Simulation summary

When the etch step (*O)3Si(NH2) + HCl(g) → (*O)2SiCl(NH2) + *OH (HCl breaking the Si-O back bond) on α-cristobalite SiO2 (101) slab, NH2 coverage 4.9 nm⁻² (1.63 nm² cell) is calculated with transition-state theory on r²SCAN+rVV10 (remark: this method missed its lab check on barriers; a higher saddle may lie on the way; the surface is metastable, as it has a lower form), the common logarithm of the rate in s⁻¹ per empty site for crossing the barrier from the gas at 1 Torr and 250 °C is -9.5 and the common logarithm of the rate in s⁻¹ per empty site for crossing the barrier from the gas at 1 Torr and 600 °C is -4.9. When the reaction Ge-H* + InMe3 → Ge-Me* + InHMe2 (ligand's swap with surface hydrogen) on Ge(100)-(2×1), with one H on each dimer atom (1.28 nm² cell) is calculated with transition-state theory on HSE06-D3(BJ)//r²SCAN+rVV10 (remark: not checked against measurements), the lg(r/s⁻¹) per free surface site, gas → TS, 1 Torr, 100 °C is -8.8, the lg(r/s⁻¹) per free surface site, gas → TS, 1 Torr, 200 °C is -7.0, the lg(r/s⁻¹) per free surface site, gas → TS, 1 Torr, 300 °C is -5.8, the lg(r/s⁻¹) per free surface site, gas → TS, 1 Torr, 400 °C is -4.9, the log10 of the rate constant in s⁻¹ from the adsorbed state at 100 °C is -4.7 and the log10 of the rate constant in s⁻¹ from the adsorbed state at 200 °C is -1.0. When the etch step H2O2(g) → H2O (near the surface, with no covalent bond to it) + O (on the site's neighbour Ge and a further Ge), with the surface's Ge-Ge parted (the first reaction of H2O2 near the Si-Ge back bond of (*Ge)(*GeH)(*Si)SiH) on H-terminated Si0.5Ge0.5(100)-(2×1) with one H per dimer atom (near the site: one Ge that starts bonded to Si at 2.40, Ge at 2.43, Ge at 2.45 and Ge at 2.45 Å, 1.22 nm² cell) is calculated with transition-state theory on r²SCAN+rVV10 (remark: this method missed its lab check on barriers; another bond may react more easily; one random arrangement of the alloy), the common logarithm of the rate in s⁻¹ per empty site for crossing the barrier from the gas at 1 Torr and 25 °C is -4.4, the common logarithm of the rate in s⁻¹ per empty site for crossing the barrier from the gas at 1 Torr and 250 °C is -1.2, the common logarithm of the rate in s⁻¹ per empty site for crossing the barrier from the gas at 1 Torr and 600 °C is 0.8, the log10 of the rate constant in s⁻¹ for reaction from the adsorbed state at 25 °C is 0.6, the log10 of the rate constant in s⁻¹ for reaction from the adsorbed state at 250 °C is 5.7 and the log10 of the rate constant in s⁻¹ for reaction from the adsorbed state at 600 °C is 8.5. We ran transition-state theory on r²SCAN+rVV10 on the etch step (*N)2(*NH)Si(SH) + HCl(g) → (*N)2(*NH)SiCl + H2S(g) (HCl replacing SH) on NH2/NH-terminated β-Si3N4(0001) (6.0 NH2/nm², 6.0 NH/nm²) (1.50 nm² cell) (remark: this method missed its lab check on barriers; a higher saddle may lie on the way; a lower path may exist; the saddle may be that of another motion) and found that its common logarithm of the rate in s⁻¹ per empty site for crossing the barrier from the gas at 1 Torr and 250 °C is -8.5 and its common logarithm of the rate in s⁻¹ per empty site for crossing the barrier from the gas at 1 Torr and 600 °C is -3.6.